HSE06 on r2SCAN geometries run on amorphous Ga-Zn mixed oxide with a molar Ga-to-Zn ratio of 2:1, O atom (of a hydroxyl; neighbours Ga at 1.85 Å (which has 4 O), Ga at 1.90 Å (4 O); H at 0.996 Å; 1.0 Å from the defect) at interstitial H (charge -1; as a hydroxyl; nearest metals Ga at 2.4 Å, Ga at 2.4 Å, Ga at 2.6 Å, Ga at 2.9 Å and Ga at 3.0 Å) (remark: such values missed their lab check; a learned potential made the glass; metals trap two of the electrons; includes a lasting rearrangement of the glass; the sign means little, as η is near 1) finished: electric quadrupole coupling constant C_Q of the O-17 nucleus = 6.11 MHz, quadrupolar asymmetry parameter ηQ = 0.75